formula	symmetry	system	functional	remark	specific surface energy [J/m2]
monoclinic ordered Zr0.5Ti0.5O2(001) surface	C2/m	7.2 Å thick	rigid-ion Morse (force field)	-	2.60
TiCuSb	I4/mmm	(001) surface, 13.4 Å film	WC	doubtful: it includes the strain energy of another functional's geometry	0.92
orthorhombic SrPdNiGa5(100) surface	Imm2	10.0 Å thick	BEEF-vdW	doubtful: it includes the strain energy of another functional's geometry	0.84
monoclinic FrPbSb(010) surface	C2/m	9.2 Å thick	PBEsol	-	0.32
CaHgO2	P63/mmc	(11-20) surface, 7.1 Å film	LDA	doubtful: it includes the strain energy of another functional's geometry	0.74
trigonal Li3LaAs2(10-10) surface	P-3m1	18.7 Å thick	HSE06	-	1.14
monoclinic Pd5Au(010) surface	C2/m	4.1 Å thick	EAM (force field)	-	1.72
Rb2KRhF6	Fm-3m	(110) surface, 6.3 Å film	SevenNet-l3i5+D3(BJ) (machine-learned potential)	-	0.42
orthorhombic LaZnAl(100) surface	Imm2	9.2 Å thick	HSEsol+SOC	doubtful: it includes the strain energy of another functional's geometry	1.29
tetragonal ordered Sr2.5Ca0.5Zn2(110) surface	P4/mmm	10.9 Å thick	LDA	-	0.84
rhombohedral CoPdGe2Si2(11-20) surface	R3m	5.9 Å thick	r²SCAN	-	1.18
HgGeSe	P3m1	(11-20) surface, 3.9 Å film	MS0	doubtful: it includes the strain energy of another functional's geometry	0.16
trigonal CoAgAl2(10-10) surface	P-3m1	9.8 Å thick	PBEsol	-	1.07
orthorhombic AuIn(001) surface	Cmcm	10.7 Å thick	HSE06	doubtful: it includes the strain energy of another functional's geometry	0.78
monoclinic Ag4Al3(010) surface	Cm	5.9 Å thick	HSE06	doubtful: it includes the strain energy of another functional's geometry	0.94
tetragonal Si7C(100) surface	I-42m	7.8 Å thick	LDA	doubtful: it includes the strain energy of another functional's geometry	1.81
orthorhombic Zr3AlN(110) surface	Cmcm	12.8 Å thick	r2SCAN+SOC	doubtful: it includes the strain energy of another functional's geometry	2.16
phenacite-type Ge3N4(0001) surface	-	7.7 Å thick	PBEsol	-	2.17
tetragonal AgAl3(100) surface	P4/nmm	10.1 Å thick	TM	doubtful: it includes the strain energy of another functional's geometry	1.30
monoclinic CuBiO3(001) surface	P21/c	16.7 Å thick	r2SCAN+D3(BJ)-ATM	-	0.51
tetragonal Co2NiCu2(110) surface	I4mm	3.5 Å thick	HISS	doubtful: it includes the strain energy of another functional's geometry	1.43
Mg2YPd4Al	R-3m	(10-10) surface, 6.5 Å film	PBEsol	-	1.39
hexagonal RuIr3(10-11) surface	P63/mmc	9.6 Å thick	MACE-MPA-0 (machine-learned potential)	-	2.78
TaCo2B4	Immm	(001) surface, 18.5 Å film	r2SCAN+rVV10	-	3.14